Calculated properties

formula; space group; system; method; result
sulvanite-type copper tantalum sulfide; -; at the lattice parameters of Cu3TaSe4; GGA-PBEsol; "shear modulus (Hill average) 23.53 GPa; Young's modulus (Hill average) 55.68 GPa; elastic constant C11 76.83 GPa; elastic constant C12 5.52 GPa; elastic constant C44 17.71 GPa"
O6 Sc1 Sr2 Ta1; P4/mmm, #123; -; MACE-MPA-0 (machine-learned potential); "shear modulus (Hill average) 88.27 GPa; Young's modulus (Hill average) 222.1 GPa; elastic constant C11 318.5 GPa; elastic constant C12 80.99 GPa; elastic constant C13 75.35 GPa; elastic constant C33 278.6 GPa"
Hf1 O6 Sr2 Ti1; Amm2, #38; -; MACE-MPA-0+D3(BJ) (machine-learned potential); "shear modulus (Hill average) 86.85 GPa; Young's modulus (Hill average) 217.6 GPa; Poisson's ratio (Hill average) 0.253; longitudinal speed of sound in a polycrystal 6.464 km/s; transverse speed of sound in a polycrystal 3.719 km/s; elastic Debye temperature 520.8 K"
SrSi2; P4132; -; r²SCAN; "shear modulus (Hill average) 35.14 GPa; Young's modulus (Hill average) 88.99 GPa; energy relative to the P4332 structure 0.00 meV/atom; Poisson's ratio (Hill average) 0.266; longitudinal speed of sound in a polycrystal 5.686 km/s; transverse speed of sound in a polycrystal 3.209 km/s"
Ba2 O6 Sb1 Ta1; P4/mmm, #123; -; MACE-MPA-0 (machine-learned potential); "shear modulus (Hill average) 54.37 GPa; Young's modulus (Hill average) 140.2 GPa; elastic constant C11 220.2 GPa; elastic constant C12 62.06 GPa; elastic constant C13 67.95 GPa; elastic constant C33 167.4 GPa"
CoCu; P-6m2; -; SevenNet-l3i5 (machine-learned potential); "shear modulus (Hill average) 67.52 GPa; Young's modulus (Hill average) 182.0 GPa; elastic constant C11 291.4 GPa; elastic constant C12 172.7 GPa; elastic constant C13 116.9 GPa; elastic constant C33 396.0 GPa"
NbTiN2; P-6m2; -; PET-OMAD-S (machine-learned potential); "shear modulus (Hill average) 146.1 GPa; Young's modulus (Hill average) 371.7 GPa; elastic constant C11 493.0 GPa; elastic constant C12 169.3 GPa; elastic constant C13 155.4 GPa; elastic constant C33 503.6 GPa"
H6 Na3 Nb1 O7; R3, #146; -; MACE-MPA-0 (machine-learned potential); "shear modulus (Hill average) 18.85 GPa; Young's modulus (Hill average) 48.60 GPa; elastic constant C11 58.24 GPa; elastic constant C12 24.95 GPa; elastic constant C13 24.66 GPa; elastic constant C33 85.29 GPa"
Cu2AsBr; P3m1; -; PET-OMat-S (machine-learned potential); "shear modulus (Hill average) 10.01 GPa; Young's modulus (Hill average) 28.18 GPa; elastic constant C11 54.53 GPa; elastic constant C12 38.88 GPa; elastic constant C13 48.00 GPa; elastic constant C33 120.4 GPa"
Al1 Cu1 Ti2; P4/mmm, #123; -; PET-OMat-S (machine-learned potential); "shear modulus (Hill average) 37.60 GPa; Young's modulus (Hill average) 101.8 GPa; elastic constant C11 161.5 GPa; elastic constant C12 82.34 GPa; elastic constant C13 99.38 GPa; elastic constant C33 163.7 GPa"
Mg10GaBi; C2; -; SevenNet-0 (machine-learned potential); "shear modulus (Hill average) 7.17 GPa; Young's modulus (Hill average) 20.23 GPa"
Hf1 N7 Nb4 Ta2; Cm, #8; -; PET-MAD-S 1.6 (machine-learned potential); "shear modulus (Hill average) 125.3 GPa; Young's modulus (Hill average) 323.6 GPa; Poisson's ratio (Hill average) 0.291; longitudinal speed of sound in a polycrystal 6.237 km/s; transverse speed of sound in a polycrystal 3.385 km/s; elastic Debye temperature 506.3 K"